| Crystal | Space group | Case | Functional | Remark | Defect formation energy [eV] |
|---|---|---|---|---|---|
| SrPt2 | Fd-3m | neutral Pt vacancy, Pt-rich | DFT (r2SCAN) | - | 2.14 |
| CaPdBN | P4/nmm, no. 129 | neutral palladium-site vacancy (V(Pd)), Pd-rich | DFT (r2SCAN) | - | 1.67 |
| gadolinium gallium garnet (Gd3Ga5O12) | - | neutral oxygen-site vacancy (V(O)), O-rich | DFT (r2SCAN) | - | 5.02 |
| Bi12GeO20 | I23, no. 197 | neutral germanium-site vacancy (V(Ge)), Ge-rich | DFT (r2SCAN) | - | 7.72 |
| Tl3USb3S8 | R-3m, no. 166 | neutral sulfur-site vacancy (V(S)), site 6c at 0 0 0.26, S-rich | r²SCAN+rVV10 | Another defect let the crystal relax to a form that is 4 meV per atom lower, so the crystal is unstable at 0 K | 1.38 |
| TiMn2Pt | P4/mmm | neutral Ti vacancy, Ti-rich | DFT (r2SCAN) | - | 2.20 |
| Bi2O3 | P-42_1c, no. 114 | neutral bismuth-site vacancy (V(Bi)), Bi-rich | DFT (r2SCAN) | - | 5.52 |
| Sc7Ga2Te2 | Imm2 | neutral Sc vacancy, site 4d at 0 0.13 0.4, Sc-rich | DFT (r2SCAN) | - | 1.58 |
| Rb2TiF6 | P6_3mc, no. 186 | neutral fluorine-site vacancy (V(F)), site 6c at 0.48 0.52 0.96, F-rich | DFT (r2SCAN) | - | 5.38 |
| Li3FeN2 | Ibam, no. 72 | neutral lithium-site vacancy (V(Li)), site 8g at 0 0.24 0.25, Li-rich | DFT (r2SCAN) | - | 1.67 |
| Ir3Si2 | P-3m1, no. 164 | neutral silicon-site vacancy (V(Si)), Si-rich | DFT (r2SCAN) | - | 3.55 |
| RuPS | P21/c | neutral Ru vacancy, Ru-rich | DFT (r2SCAN) | - | 4.61 |
| YNiIn2 | Cmcm, no. 63 | neutral nickel-site vacancy (V(Ni)), Ni-rich | DFT (r2SCAN) | - | 1.13 |
| Hf3GeO8 | P-43m, no. 215 | neutral germanium-site vacancy (V(Ge)), Ge-rich | DFT (r2SCAN) | - | 10.68 |
| C1b MnAuSn | - | neutral gold-site vacancy (V(Au)), Au-rich | DFT (r2SCAN) | - | 1.66 |
| ordered Mg0.5Zn0.5O | Pmc2_1, no. 26 | neutral oxygen-site vacancy (V(O)), site 2b at 0.5 0.33 0.11, O-rich | DFT (r2SCAN) | - | 5.14 |
| ordered In0.2Al0.8Sb | Imm2, no. 44 | neutral aluminum-site vacancy (V(Al)), site 4d at 0 0.4 1.0, Al-rich | r²SCAN+rVV10 | - | 2.86 |
| LaGaBi2 | P6/mmm, no. 191 | neutral bismuth-site vacancy (V(Bi)), site 1b at 0 0 0.5, Bi-rich | r²SCAN+rVV10 | - | 0.82 |
| BaPd2S4 | P2_1/m, no. 11 | neutral sulfur-site vacancy (V(S)), site 2e at 0.8 0.25 0.51, S-rich | DFT (r2SCAN) | - | 0.90 |
| wurtz-stannite AgCd2GaS4 | - | neutral silver-site vacancy (V(Ag)), Ag-rich | DFT (r2SCAN) | - | 1.40 |
| double perovskite Sr2CaWO6 | P2_1/c, no. 14 | neutral oxygen-site vacancy (V(O)), site 4e at 0.36 0.03 0.27, O-rich | DFT (r2SCAN) | - | 6.44 |
| Ba2IrO5 | Pnma | neutral Ba vacancy, site 4c at 0.02 0.25 0.21, Ba-rich | DFT (r2SCAN) | - | 7.97 |
| MgInAlSe4 | I-4, no. 82 | neutral magnesium-site vacancy (V(Mg)), Mg-rich | r²SCAN+rVV10 | - | 5.06 |
| MgSiO3 | Pbca | neutral Mg vacancy, site 8c at 0.14 0.12 0.51, Mg-rich | DFT (r2SCAN) | - | 9.81 |
| Sr2Cu2CoO2S2 | I4/mmm, no. 139 | neutral cobalt-site vacancy (V(Co)), Co-rich | DFT (r2SCAN) | - | 0.70 |
| BaN2 | C2/c, no. 15 | neutral nitrogen-site vacancy (V(N)), N-rich | DFT (r2SCAN) | - | 1.60 |
| C54 TiSi2 | Fddd, no. 70 | neutral titanium-site vacancy (V(Ti)), Ti-rich | DFT (r2SCAN) | - | 4.02 |
| NbS3-I | P-1, no. 2 | neutral niobium-site vacancy (V(Nb)), site 2i at 0.21 0.1 0.34, Nb-rich | r²SCAN+rVV10 | - | 4.83 |
| Al8C3N4 | R-3m, no. 166 | neutral nitrogen-site vacancy (V(N)), site 6c at 0 0 0.1, N-rich | DFT (r2SCAN) | - | 4.40 |
| tetragonal PdF2 | - | neutral fluorine-site vacancy (V(F)), F-rich | DFT (r2SCAN) | - | 3.93 |
| ZnTa2(P2O7)3 | P2_1/c, no. 14 | neutral tantalum-site vacancy (V(Ta)), Ta-rich | DFT (r2SCAN) | - | 17.76 |
| α-LaS2 | P21/c | neutral S vacancy, site 4e at 0.5 0.65 0.4, S-rich | DFT (r2SCAN) | - | 0.90 |